First-principles data

Formula, Space group, System, Theory, Calculated band gap [eV]
monoclinic Co2SbAsSe2, P2_1, -, hybrid DFT (HSE06), 1.28
monoclinic Tl2HfZrS4Cl2, Pm, -, hybrid DFT (HSE06), 2.07
cubic MgLaCu2, Fm-3m, -, r2SCAN-L, 0.00
scheelite ZrGeO4, -, +0.8% (100) biaxial strain, hybrid DFT (HSE06), 5.74
triclinic SbSeH, P-1, -, hybrid DFT (HSE06), 0.00
tetragonal ScRhGaAl4, P4/mmm, -, DFT (r2SCAN), 0.00
rhombohedral TiSi3C4, R3m, P = 8 GPa, r2SCAN+rVV10, 1.36
orthorhombic AuAlSSe, I2_12_12_1, using the AgAlSSe cell parameters, SG4, 0.57